Computed values

WC run on YSc2InN4 [Pmm2] finished: electron effective mass m* = 0.25 m_0
r²SCAN run on nickel finished: average DOS within approximately ±0.2 eV of the Fermi level = 1.272 states/eV per atom, average electron speed at the Fermi level = 3.453 10⁵ m/s, spin polarization near the Fermi level = -77.54 %, Hill shear modulus = 107.6 GPa, E_Hill = 277.5 GPa, C11 = 310.6 GPa [lab value: shear modulus = 75 GPa (fcc), Young's modulus = 214 GPa (fcc), C11 = 250 GPa (298 K)]
optB88-vdW run on TaWSe₄ [C2/m], +3% uniaxial strain along [001] finished: computed E_gap = 0.00 eV
LDA run on InGa₂AlSb₄ [R3m], -2% uniaxial strain along [11-20] finished: cell volume per atom = 29.1 Å^3/atom
r²SCAN run on Sr₂HfZrO₆ [Fm-3m] finished: E_form = -3.58 eV atom⁻¹
AM05 run on BiMnO₂S [P4mm], on the lattice of BiCoO2S finished: computed E_gap = 0.00 eV
GW (G₀W₀@PBEsol) run on rutile TiO2 [P42/mnm], +2.4% biaxial strain in the (001) plane, other dimensions held finished: computed lowest direct band-gap energy E_dir = 3.292 eV [lab value: unstrained TiO2 (rutile, P42/mnm): smallest direct gap = 3.2 eV]
r²SCAN run on BiSbSTe₂, two-dimensional structure (remark: doubtful) finished: CBM depth below vacuum = 4.33 eV
r²SCAN run on Ti₂S₃Te [P3m1], +2% biaxial strain in the (0001) plane finished: average DOS within approximately ±0.2 eV of the Fermi level = 0.526 states/eV per atom
GGA-PBE run on TaWMo₂Ge₄Si₄ [Imm2] finished: lattice parameter a = 4.666 Å, b = 9.330 Å, unit cell dimension c = 8.151 Å, mass density = 8.982 g cm⁻³, ⟨d_NN⟩ = 2.667 Å, minimum first-shell distance around Ge = 2.662 Å
LDA run on indium(II) selenide, two-dimensional structure, +2% biaxial strain in its plane finished: electron effective mass m* = 0.16 m_0
GGA-PBE run on BaSrZrRuO₆ [Pmmm] finished: average DOS within approximately ±0.2 eV of the Fermi level = 0.237 states/eV per atom, spin polarization near the Fermi level = -65.10 %, largest single-site spin moment (m_max) = 1.378 μB